First-principles data

Within HSE06 hybrid DFT, Be2GeSiAs4 (C2) is found to have a calculated direct band gap of 1.68 eV.